Simulation summary

tantalum niobium oxide TaNbO₅ (space group P2/m, #10), As substituting for O (As_O) (site 5 of 6), 5% As-doped / PBE (remark: doubtful) / total magnetic moment per cell 1 μ_B
HfTiN2Cl2 (space group Pmm2), neutral Cl vacancy (next to 2 Ti), 24-atom cell / PBE+D3(BJ) (remark: doubtful: the moment doesn't fit the electron count, so bands are partly filled on this k-mesh) / total magnetic moment per cell 0.778 μ_B / largest single-site spin moment (m_max) 0.147 μ_B
Al3 B5 N8 (space group Cm, #8), neutral vacancy on the Al sublattice (V_Al) (site 1 of 3), supercell of 32 atoms / LDA (remark: doubtful: the moment doesn't fit the electron count, so bands are partly filled on this k-mesh) / total magnetic moment per cell 1.125 μ_B / largest single-site spin moment (m_max) 0.269 μ_B
Br1 H2 Li1 O1 (space group Cmcm, #63), Te substituting for Br (Te_Br), 25% Te-doped / r2SCAN (remark: doubtful) / total magnetic moment per cell 1 μ_B / largest single-site spin moment (m_max) 0.450 μ_B
mercury zinc sulfide Hg₂ZnS₃ (space group P3m1, #156), neutral vacancy on the Zn sublattice (V_Zn), supercell of 24 atoms / PBE (remark: doubtful: the moment doesn't fit the electron count, so bands are partly filled on this k-mesh) / total magnetic moment per cell 0.758 μ_B / largest single-site spin moment (m_max) 0.074 μ_B
Ge1 O6 Si2 (space group C2, #5), Sb substituting for Ge (Sb_Ge), 1 of 4 replaced / LAK / total magnetic moment per cell 1 μ_B / largest single-site spin moment (m_max) 0.228 μ_B
Bi1 Cd1 Cl1 O2, neutral vacancy on the Bi sublattice (V_Bi) in a sheet, supercell of 20 atoms / RPBE+D3 / total magnetic moment per cell 1 μ_B / largest single-site spin moment (m_max) 0.167 μ_B
yttrium aluminum oxide YAlO₃ (space group R-3c, #167), Zn substituting for Al (Zn_Al), 1 of 8 replaced / PBE / total magnetic moment per cell 0.999 μ_B / largest single-site spin moment (m_max) 0.112 μ_B
ordered In₀.₅Ga₀.₅P (space group P3m1, #156), Zn substituting for Ga (Zn_Ga) (site 1 of 3), 1 of 9 replaced / PBEsol (remark: doubtful) / total magnetic moment per cell 0.001 μ_B / largest single-site spin moment (m_max) 0.000 μ_B
WMoS2Te2 (space group P-6m2), neutral S vacancy, 24-atom cell / SCAN (remark: doubtful) / total magnetic moment per cell 0.318 μ_B / largest single-site spin moment (m_max) 0.099 μ_B
SnSSe (space group P3m1), Nb substituting for Sn (site 2 of 2), 12.5% Nb / PBE (remark: doubtful: the moment doesn't fit the electron count, so bands are partly filled on this k-mesh) / total magnetic moment per cell 0.556 μ_B / largest single-site spin moment (m_max) 0.290 μ_B
MgSiO3 (space group C2/m), Sb substituting for Mg, 25% Sb / PBEsol / total magnetic moment per cell 1 μ_B / largest single-site spin moment (m_max) 0.241 μ_B